Simulation summary

Task: estimate the HSE06 ΔSCF on r²SCAN+rVV10 geometries result for a Hf atom (bonded to 4 F, and to 2 O of the surface) of intact adsorbed HfF4 on hydroxylated m-HfO₂(1̄11) slab with 2.3 singly coordinated and 2.3 bridge-bonded OH groups per nm² of surface (coverage 0.76 per nm²) (remark: its lab check passed, but had no case like this; its calibration, in a metal, may not carry over; less sure for a transition metal in a compound).
Answer: core-level Hf 4f7/2 binding energy (from the vacuum level of the adsorbate-free surface, calibrated to one measured line) 22.35 eV

Q: What does hybrid DFT (HSE06) give for interstitial Pt in low quartz (SiO₂) (charge +1, spin 1/2, about C2 symmetry, nucleus: O with 2 Si at 1.67 Å and 1 Pt at 2.05 Å, 2.05 Å from the atom with the most spin, mean of 2 alike)?
A: The isotropic ¹⁷O hyperfine coupling a is -6.62 MHz, the axial ¹⁷O hyperfine coupling b (A∥ = a + 2b) is -2.94 MHz, the quadrupole coupling eQVzz/h of ¹⁷O is 5.95 MHz, the field-gradient asymmetry η is 0.42, the net spin on the atom (in its Voronoi cell) is 0.019 electrons and the net s spin on the atom (in its PAW sphere) is 0.001 electrons.

Q: What does rev-vdW-DF2//r²SCAN+rVV10 give for the reaction [C2H5O]* + Hf(NMe2)4 → NMe2* + [C2H5O]Hf(NMe2)3 (Hf(NMe2)4 = tetrakis(dimethylamido)hafnium) at a full inhibitor layer of ethanol (bound by EtOH + OH* → C2H5O* + H2O; 3.4 per nm²), less one molecule per cell, on a-MoO₃ surface (4.1 OH nm⁻²) representing the native oxide of molybdenum (1.46 nm² cell) (remark: not checked against measurements; a higher saddle may lie on the way; from a constrained structure, not a true saddle; one patch of a glass that a learned potential made)?
A: The transition-state energy (relative to the separated reactants) is -1.48 eV.

Q: What does ωB97X-D3(BJ) give for gaseous BBr2I (name: dibromoiodoborane)?
A: The Hirshfeld charge on the B atom is 0.06 e, the Hirshfeld charge on each Br atom is -0.03 e and the Hirshfeld charge on the I atom is -0.01 e.

Task: estimate the r²SCAN+rVV10 result for the reaction Si-N + H2S → Si-SH + H-N of one molecule with one Si-N bond in hydrogenated a-SiCN containing 39 atom % H (Si₃₆N₂₂C₂₈H₅₄ supercell) (at one 1.73 Å bond picked as typical, with the attacked Si bonded to 2 N and 2 C, and the leaving N to 1 H and 2 Si at angles of 121° and 123° to the bond) (remark: this method missed its lab check on reaction energies; the glass is a bond-switching model; the attacked bond doesn't fully break).
Answer: reaction energy (from the free gas and the empty glass, negative if favourable) 0.84 eV

Task: estimate the r²SCAN-D4/SMD//B3LYP-D4 with no outer waters result for the aqueous conversion of [Sr(C3H2O4)(H2O)6] (square antiprismatic, singlet, ligand bound by 2 carboxyl O) to [Sr(C3H2O4)(H2O)6] (capped trigonal prismatic, singlet, ligand bound by 1 carboxyl O) (ligand, in any protonation state: malonate) (remark: not checked against measurements).
Answer: standard Gibbs energy change at 25 °C 4.2 kJ/mol

Q: What does DFT (r2SCAN) give for polar o-ZrO₂ with 6.25% of the cations replaced by La and 1.56% of the O sites left vacant as compensation ((001) film at +1% biaxial strain, one quasi-random Zr30La2O63 cell, single domain, axis 1 the long one and 3 along the polarization as counted from fluorite) (remark: not checked against measurements)?
A: The piezoelectric constant d33,f of a clamped film (along its normal) is -5.39 pm/V.

Task: estimate the PBEsol ΔSCF on r²SCAN+rVV10 geometries result for a surface Al atom (bonded to 6 Ni and 3 Al, and to F of the adsorbate; 0.2 Å above the adsorbate-free surface's top heavy atom; one of 4 alike) beside intact adsorbed WF6 on clean NiAl(110) surface (coverage 1.08 per nm²) (remark: its lab check passed, but had no case like this; partly dissociated, with a bond stretched by over 18%; may be in another magnetic state; at best metastable, as a reacted form is lower).
Answer: core-level Al 2p3/2 binding-energy shift (relative to the substrate's own line) 0.48 eV

Q: What does DFT (r2SCAN) give for tetragonal (P42/nmc) Hf0.5Zr0.5O2 with Sc on 6.25% of the cation sites and Ta on 6.25% of the cation sites (stress-free, one quasi-random Hf14Zr14Sc2Ta2O64 cell) (remark: not checked against measurements)?
A: The shortest edge of the pseudocubic cell is 5.067 Å, the middle edge of the pseudocubic cell is 5.071 Å and the longest edge of the pseudocubic cell is 5.212 Å.

Task: estimate the r²SCAN+rVV10 on rescaled r²SCAN geometries result for the N–vacancy complex in Rh (Fm3̄m) (N next to 5 Rh, including the vacancy's formation, N taken from NH3 with release of H2) (remark: not checked against measurements).
Answer: solution energy (without zero-point energy) 3.73 eV and solution energy (with zero-point energy from r2SCAN) 3.31 eV

Task: estimate the rev-vdW-DF2//r²SCAN+rVV10 result for the reaction Mo(C6H6)* + H2 → Mo(H2)* + C6H6 (with the co-reactant's H-H bond parted) on amorphous Al2O3 with 7.2 OH per nm², carrying the product of Mo(C6H6)2 → Mo(C6H6)* + C6H6 (1.11 nm² cell) (remark: not checked against measurements; its electronic state is in doubt; one patch of a glass that a learned potential made; the adsorbed product is no minimum; the precursor's own reaction is doubtful; the slab has a lower form).
Answer: reaction energy (from the separated reactants to the adsorbed products) 1.00 eV and desorption energy of the gaseous product 0.63 eV

Q: What does DD-RSH-CAM give for W substituting for Si in 4H-SiC (on the 2a site with 4 C neighbours at a mean 1.88 Å)?
A: The emission width at 300 K (hole capture at charge 0) is 0.43 eV.

Q: What does LAK on r²SCAN geometries give for an O atom (bonded to 2 Ga and 1 Zn; 3.86 Å from the defect) at an O vacancy holding two H (charge +2; as one H on metal and a hydroxyl; the missing O was bonded to 1 In, 1 Ga and 1 Zn; nearest metals Zn at 1.9 Å, In at 2.1 Å, Ga at 2.7 Å, Zn at 3.4 Å and Zn at 3.4 Å) in a-InGaZnO₄ at a low density of 5.53 g/cm³ (remark: such values missed their lab check; a learned potential made the glass)?
A: The quadrupole coupling C_Q of ¹⁷O is 4.70 MHz.

Task: estimate the DFT (LDA) result for Sr-Zr co-doped wurtzite AlN with 8.33% Sr and 8.33% Zr on the cation sites (stress-free, one quasi-random Al40Sr4Zr4N48 cell).
Answer: longitudinal sound speed along c at open circuit 9.00 km/s

Q: What does ωB97X-D3(BJ) give for the gas-phase abstraction BBr3 + SiH3 → BBr2 + SiH3Br?
A: The Si-Br distance (new bond in the second product) is 2.21 Å, the Si-Br Mayer bond order (new bond in the second product) is 1.13 and the Hirshfeld charge on the Si in the second product is 0.31 e.

Task: estimate the ωB97X-V result for the gas-phase protonolysis TS for WCl₆ + CH₃OH → W(CH₃O)Cl₅ + HCl (singlet path).
Answer: W-Cl distance (breaking bond) 3.04 Å, W-Cl Mayer bond order (breaking bond) 0.43, H-O distance (breaking bond) 1.19 Å, H-O Mayer bond order (breaking bond) 0.42, W-O distance (forming bond) 2.04 Å and W-O Mayer bond order (forming bond) 0.71

Task: estimate the DD-r²SCAN result for a nitrogen–aluminum divacancy (V_N–V_Al) in wurtzite AlN (P6₃mc) (in its lowest form at each charge) (remark: not checked against measurements).
Answer: lowest principal value of the elastic dipole (positive if it expands the crystal) (charge 0) 7.0 eV, middle principal value of the elastic dipole (positive if it expands the crystal) (charge 0) 12.1 eV and highest principal value of the elastic dipole (positive if it expands the crystal) (charge 0) 15.0 eV

Task: estimate the optB88-vdW//rev-vdW-DF2 result for the dissociation step MoO(NH₃)Cl(ad) → MoOCl(ad) + NH₃(ad) on β-Mo₂N(001) with mixed Mo/N termination (remark: the same calculation in rev-vdW-DF2 missed its lab check).
Answer: activation barrier from the adsorbed reactant 0.58 eV

Q: What does scalar-relativistic LDA give for an isolated pair of neutral F and As atoms (lowest electronic state found, head-on collision, by centre-of-mass energy) (remark: not checked against measurements)?
A: The distance of closest approach (at 1 eV) is 1.296 Å, the distance of closest approach (at 3 eV) is 1.256 Å, the distance of closest approach (at 10 eV) is 1.163 Å, the distance of closest approach (at 30 eV) is 1.025 Å, the distance of closest approach (at 100 eV) is 0.831 Å and the distance of closest approach (at 300 eV) is 0.624 Å.

Task: estimate the DD-RSH-CAM result for Nb substituting for Ti in tetragonal PbTiO₃ (P4mm) (remark: a further charge may be stable; this method missed its lab check).
Answer: highest stable charge 1 e and lowest stable charge 0.00 e

Task: estimate the r²SCAN+rVV10 result for the band of the symmetric Si-H stretch of SiH3 bonded to Ge (one mode per cell) at the reacting site after the step Si2H6(g) → SiH3* + SiH3* (at the two atoms of one dimer (bare Si and bare Ge)) on Si (001) (2×1 phase, H-capped elsewhere) (2.4 nm² cell) (remark: not checked against measurements; this method's intensities are noisy on Si and Ge, and weak ones by twofold or more; the product may have lower forms).
Answer: infrared intensity (per cell, field normal to the surface) 19 km/mol

Task: estimate the r²SCAN+rVV10 result for a short-circuited metal-insulator-metal stack of hexagonal wurtzite AlN(0001) with NbO₂-terminated SrNbO₃(001) on both sides (8 cation planes thick, cubic perovskite SrNbO3 strained to fit the film, abrupt single-domain model) (remark: not checked against measurements).
Answer: lower principal strain of the electrode to fit the film (positive if tensile) -5.7 % and higher principal strain of the electrode to fit the film (positive if tensile) -2.0 %

Task: estimate the DFT (r2SCAN) result for Cu (Fm3̄m) (in shear on (001) along [100], other stresses relaxed).
Answer: shear modulus (at small strain) 92 GPa

Q: What does ωB97M-V/SMD//B3LYP-D4 give for the sixth transition state in the aqueous cleavage of the Si-N bond of Si(NH2)2F-NHSiH3 (a cluster model of silicon nitride) by water (helped by H3PO4) (3 further explicit waters, etchant at 1 mol/L, associative path; at this point: Si-O forms)?
A: The Si-N Wiberg bond order (bond to the leaving group) is 0.70, the intrinsic atomic orbital charge on the central Si is 1.81 e, the intrinsic atomic orbital charge on the leaving N is -1.18 e and the Si-O Wiberg bond order (forming bond) is 0.16.